Computed values

We ran DFT-LDA on Fe2PtNi (space group Pmm2) (-1% biaxial strain in the (010) plane) and found that its density of states within about 0.2 eV of the Fermi energy is 0.898 states/eV per atom, its average Fermi velocity is 2.916 10⁵ m/s, its spin polarization around the Fermi energy is -27.05 %, its largest on-site spin moment is 2.571 Bohr magnetons, its strain energy is 3.622 meV atom⁻¹ and its half-trace of the in-plane stress tensor (compression negative) is -5.010 GPa.
We ran DFT (PBEsol) on AuCuSn8 (space group C222) (uniaxial strain ε = +1% along [100]) and found that its longest Au–neighbour distance in the first coordination sphere is 2.905 Å and its avg. transverse strain ε_T is -0.369 %.
When InGa5P6 (space group Cm) is calculated with LAK, the calculated band gap is 2.16 eV.
We ran DFT (PBEsol) on ordered In0.5Ga0.5Se (space group P4/mmm) and found that its K_0 is 62 GPa.